Simulation summary

Calculations on the β-Al1.25In0.25Ga0.5O3/β-AlGaO3 heterojunction (substrate: β-Ga2O3(−201)) with a dielectric-dependent hybrid + SOC yield a conduction band offset (β-AlGaO3 relative to β-Al1.25In0.25Ga0.5O3) of 0.030 eV, a calculated energy gap of β-Al1.25In0.25Ga0.5O3 of 5.958 eV and a calculated energy gap of β-AlGaO3 of 6.054 eV.
Calculations on the Al0.8125Ga0.1875N/In0.25Al0.75N heterojunction (substrate: GaN(0001)) with HSE06 + SOC yield a conduction band offset (In0.25Al0.75N relative to Al0.8125Ga0.1875N) of -0.895 eV, a calculated energy gap of Al0.8125Ga0.1875N of 4.669 eV and a calculated energy gap of In0.25Al0.75N of 3.569 eV.
With HSE06 + SOC, we obtain for the In0.375Ga0.625P0.5Sb0.5/InAs heterojunction (substrate: InAs0.5625P0.4375(001)) a conduction band offset (InAs relative to In0.375Ga0.625P0.5Sb0.5) of -0.680 eV, a valence band offset (In0.375Ga0.625P0.5Sb0.5 relative to InAs) of 0.229 eV, a calculated energy gap of In0.375Ga0.625P0.5Sb0.5 of 0.764 eV and a calculated energy gap of InAs of 0.314 eV.
Calculations on β-AlIn0.25Ga0.75O3/β-Al0.25In0.25Ga1.5O3 on β-Al0.25In0.25Ga1.5O3(010) with a dielectric-dependent hybrid + SOC yield a conduction band offset (β-Al0.25In0.25Ga1.5O3 relative to β-AlIn0.25Ga0.75O3) of -0.603 eV, a calculated energy gap of β-AlIn0.25Ga0.75O3 of 5.631 eV and a calculated energy gap of β-Al0.25In0.25Ga1.5O3 of 4.944 eV.
With HSE06 + SOC, we obtain for the AlAs0.5P0.25Sb0.25/MgS0.5625Se0.4375 heterojunction (substrate: GaAs(110)) (remark: this method failed a lab check: barrier for electrons) a conduction band offset (MgS0.5625Se0.4375 relative to AlAs0.5P0.25Sb0.25) of 0.318 eV.
With HSE06 + SOC, we obtain for the In0.6875Ga0.3125As0.125Sb0.875/InAs0.4375Sb0.5625 heterojunction (substrate: In0.375Al0.625Sb(001)) (remark: a layer has next to no gap) a conduction band offset (InAs0.4375Sb0.5625 relative to In0.6875Ga0.3125As0.125Sb0.875) of -0.243 eV, a valence band offset (In0.6875Ga0.3125As0.125Sb0.875 relative to InAs0.4375Sb0.5625) of 0.162 eV, a calculated energy gap of In0.6875Ga0.3125As0.125Sb0.875 of 0.099 eV and a calculated energy gap of InAs0.4375Sb0.5625 of 0.018 eV.
Calculations on β-Al0.5In0.25Ga1.25O3/β-Al1.25Ga0.75O3 on β-Al0.25Ga1.75O3(001) with a dielectric-dependent hybrid + SOC yield a conduction band offset (β-Al1.25Ga0.75O3 relative to β-Al0.5In0.25Ga1.25O3) of 0.915 eV, a calculated energy gap of β-Al0.5In0.25Ga1.25O3 of 5.204 eV and a calculated energy gap of β-Al1.25Ga0.75O3 of 6.407 eV.
With HSE06 + SOC, we obtain for In0.1875Ga0.8125P/GaAs0.4375P0.5625 on GaP(001) a conduction band offset (GaAs0.4375P0.5625 relative to In0.1875Ga0.8125P) of 0.038 eV, a valence band offset (In0.1875Ga0.8125P relative to GaAs0.4375P0.5625) of -0.261 eV, a calculated energy gap of In0.1875Ga0.8125P of 2.075 eV and a calculated energy gap of GaAs0.4375P0.5625 of 1.851 eV.
With HSE06 + SOC, we obtain for the AlSb/AlAs0.3125Sb0.6875 heterojunction (substrate: GaSb(110)) a conduction band offset (AlAs0.3125Sb0.6875 relative to AlSb) of -0.109 eV, a valence band offset (AlSb relative to AlAs0.3125Sb0.6875) of 0.137 eV, a calculated energy gap of AlSb of 1.433 eV and a calculated energy gap of AlAs0.3125Sb0.6875 of 1.460 eV.
Calculations on the In0.5Ga0.5As0.25P0.75/GaAs0.625P0.375 heterojunction (substrate: GaAs(110)) with HSE06 + SOC yield a conduction band offset (GaAs0.625P0.375 relative to In0.5Ga0.5As0.25P0.75) of 0.044 eV, a valence band offset (In0.5Ga0.5As0.25P0.75 relative to GaAs0.625P0.375) of -0.144 eV, a calculated energy gap of In0.5Ga0.5As0.25P0.75 of 1.648 eV and a calculated energy gap of GaAs0.625P0.375 of 1.548 eV.
With HSE06 + SOC, we obtain for the GaAs/AlAs0.125P0.875 heterojunction (substrate: GaAs(001)) a conduction band offset (AlAs0.125P0.875 relative to GaAs) of -0.293 eV, a valence band offset (GaAs relative to AlAs0.125P0.875) of 0.853 eV, a calculated energy gap of GaAs of 1.304 eV and a calculated energy gap of AlAs0.125P0.875 of 1.864 eV.
With HSE06 + SOC, we obtain for the InP/In0.1875Al0.8125As heterojunction (substrate: InP(001)) a conduction band offset (In0.1875Al0.8125As relative to InP) of 0.479 eV, a valence band offset (InP relative to In0.1875Al0.8125As) of -0.110 eV, a calculated energy gap of InP of 1.384 eV and a calculated energy gap of In0.1875Al0.8125As of 1.753 eV.
Calculations on the Hg0.125Zn0.375Mg0.5S0.4375Se0.5625/Si0.125Ge0.875 heterojunction (substrate: Ge(110)) with HSE06 + SOC (remark: this method failed a lab check: barrier for electrons) yield a conduction band offset (Si0.125Ge0.875 relative to Hg0.125Zn0.375Mg0.5S0.4375Se0.5625) of -0.097 eV.
Calculations on the Si/Si0.875Ge0.125 heterojunction (substrate: Si(110)) with HSE06 + SOC yield a conduction band offset (Si0.875Ge0.125 relative to Si) of 0.033 eV, a valence band offset (Si relative to Si0.875Ge0.125) of -0.139 eV, a calculated energy gap of Si of 1.123 eV and a calculated energy gap of Si0.875Ge0.125 of 1.016 eV.
With a dielectric-dependent hybrid + SOC, we obtain for KSbO3/LaAl0.75Sc0.25O3 on NdGaO3(001) (remark: this method failed a lab check: barrier for electrons) a conduction band offset (LaAl0.75Sc0.25O3 relative to KSbO3) of 4.635 eV.
With a dielectric-dependent hybrid + SOC, we obtain for the AgNbO3/LaGaO3 heterojunction (substrate: AgNbO3(001)) (remark: this method failed a lab check: barrier for electrons) a conduction band offset (LaGaO3 relative to AgNbO3) of 2.559 eV.
With HSE06 + SOC, we obtain for the In0.4375Al0.25Ga0.3125As0.625P0.375/In0.3125Al0.0625Ga0.625As0.8125P0.1875 heterojunction (substrate: InP(001)) a conduction band offset (In0.3125Al0.0625Ga0.625As0.8125P0.1875 relative to In0.4375Al0.25Ga0.3125As0.625P0.375) of -0.220 eV, a valence band offset (In0.4375Al0.25Ga0.3125As0.625P0.375 relative to In0.3125Al0.0625Ga0.625As0.8125P0.1875) of -0.194 eV, a calculated energy gap of In0.4375Al0.25Ga0.3125As0.625P0.375 of 1.258 eV and a calculated energy gap of In0.3125Al0.0625Ga0.625As0.8125P0.1875 of 0.843 eV.
Calculations on the Al0.25Ga0.75As0.5625P0.1875Sb0.25/Ge heterojunction (substrate: Ge(110)) with HSE06 + SOC (remark: this method failed a lab check: barrier for electrons) yield a conduction band offset (Ge relative to Al0.25Ga0.75As0.5625P0.1875Sb0.25) of -0.244 eV.
Calculations on the In0.0625Al0.0625Ga0.875Sb/Al0.1875Ga0.8125Sb heterojunction (substrate: GaSb(001)) with HSE06 + SOC yield a conduction band offset (Al0.1875Ga0.8125Sb relative to In0.0625Al0.0625Ga0.875Sb) of 0.138 eV, a valence band offset (In0.0625Al0.0625Ga0.875Sb relative to Al0.1875Ga0.8125Sb) of 0.079 eV, a calculated energy gap of In0.0625Al0.0625Ga0.875Sb of 0.583 eV and a calculated energy gap of Al0.1875Ga0.8125Sb of 0.800 eV.
With a dielectric-dependent hybrid + SOC, we obtain for the SrTiO3/PbHf0.5Ti0.5O3 heterojunction (substrate: SrTiO3(001)) (remark: this method failed a lab check: barrier for electrons) a conduction band offset (PbHf0.5Ti0.5O3 relative to SrTiO3) of 0.505 eV.
Calculations on the In0.0625Al0.75Ga0.1875N/Al0.3125Ga0.6875N heterojunction (substrate: GaN(0001)) with HSE06 + SOC yield a conduction band offset (Al0.3125Ga0.6875N relative to In0.0625Al0.75Ga0.1875N) of -0.356 eV, a calculated energy gap of In0.0625Al0.75Ga0.1875N of 4.361 eV and a calculated energy gap of Al0.3125Ga0.6875N of 3.795 eV.
Calculations on β-Al0.25Ga1.75O3/β-Ga2O3 on β-In0.25Ga1.75O3(−201) with a dielectric-dependent hybrid + SOC yield a conduction band offset (β-Ga2O3 relative to β-Al0.25Ga1.75O3) of -0.166 eV, a calculated energy gap of β-Al0.25Ga1.75O3 of 4.966 eV and a calculated energy gap of β-Ga2O3 of 4.803 eV.
Calculations on KNb0.25Sb0.75O3/KNbO3 on PrScO3(001) with a dielectric-dependent hybrid + SOC (remark: this method failed a lab check: barrier for electrons) yield a conduction band offset (KNbO3 relative to KNb0.25Sb0.75O3) of 0.385 eV.
With HSE06 + SOC, we obtain for the InAs0.0625P0.9375/InAs0.1875P0.8125 heterojunction (substrate: AlAs0.5Sb0.5(001)) a conduction band offset (InAs0.1875P0.8125 relative to InAs0.0625P0.9375) of -0.057 eV, a valence band offset (InAs0.0625P0.9375 relative to InAs0.1875P0.8125) of -0.063 eV, a calculated energy gap of InAs0.0625P0.9375 of 1.279 eV and a calculated energy gap of InAs0.1875P0.8125 of 1.159 eV.
Calculations on the CdSe0.0625Te0.9375/Hg0.5Cd0.5Te heterojunction (substrate: CdTe(001)) with HSE06 + SOC yield a conduction band offset (Hg0.5Cd0.5Te relative to CdSe0.0625Te0.9375) of -0.510 eV, a valence band offset (CdSe0.0625Te0.9375 relative to Hg0.5Cd0.5Te) of -0.263 eV, a calculated energy gap of CdSe0.0625Te0.9375 of 1.199 eV and a calculated energy gap of Hg0.5Cd0.5Te of 0.425 eV.
With HSE06 + SOC, we obtain for the Si0.5625Ge0.4375/Si0.90625Sn0.09375 heterojunction (substrate: Si(001)) a conduction band offset (Si0.90625Sn0.09375 relative to Si0.5625Ge0.4375) of -0.182 eV, a valence band offset (Si0.5625Ge0.4375 relative to Si0.90625Sn0.09375) of 0.059 eV, a calculated energy gap of Si0.5625Ge0.4375 of 0.816 eV and a calculated energy gap of Si0.90625Sn0.09375 of 0.693 eV.
With HSE06 + SOC, we obtain for the Ge/Zn0.4375Cd0.5625S heterojunction (substrate: Ge(110)) (remark: this method failed a lab check: barrier for electrons) a conduction band offset (Zn0.4375Cd0.5625S relative to Ge) of -0.266 eV.
With HSE06 + SOC, we obtain for the Hg0.125Cd0.875Se/Zn0.9375Mg0.0625Te heterojunction (substrate: GaSb(001)) a conduction band offset (Zn0.9375Mg0.0625Te relative to Hg0.125Cd0.875Se) of 1.472 eV, a valence band offset (Hg0.125Cd0.875Se relative to Zn0.9375Mg0.0625Te) of -0.617 eV, a calculated energy gap of Hg0.125Cd0.875Se of 1.138 eV and a calculated energy gap of Zn0.9375Mg0.0625Te of 1.993 eV.
Calculations on the Mg0.25Zn0.75O/Mg0.125Zn0.875O heterojunction (substrate: Mg0.25Zn0.75O(0001)) with HSE06 + SOC yield a conduction band offset (Mg0.125Zn0.875O relative to Mg0.25Zn0.75O) of -0.192 eV, a calculated energy gap of Mg0.25Zn0.75O of 3.037 eV and a calculated energy gap of Mg0.125Zn0.875O of 2.743 eV.
With HSE06 + SOC, we obtain for the GaAs0.625P0.375/In0.375Ga0.625P heterojunction (substrate: GaAs(001)) a conduction band offset (In0.375Ga0.625P relative to GaAs0.625P0.375) of 0.029 eV, a valence band offset (GaAs0.625P0.375 relative to In0.375Ga0.625P) of 0.316 eV, a calculated energy gap of GaAs0.625P0.375 of 1.605 eV and a calculated energy gap of In0.375Ga0.625P of 1.951 eV.
With HSE06 + SOC, we obtain for the In0.4375Ga0.5625P/GaAs heterojunction (substrate: GaAs(001)) a conduction band offset (GaAs relative to In0.4375Ga0.5625P) of -0.192 eV, a valence band offset (In0.4375Ga0.5625P relative to GaAs) of -0.459 eV, a calculated energy gap of In0.4375Ga0.5625P of 1.955 eV and a calculated energy gap of GaAs of 1.304 eV.
With a dielectric-dependent hybrid + SOC, we obtain for the PbHfO3/BaHf0.75Sn0.25O3 heterojunction (substrate: BaHf0.75Sn0.25O3(001)) (remark: this method failed a lab check: barrier for electrons) a conduction band offset (BaHf0.75Sn0.25O3 relative to PbHfO3) of 1.861 eV.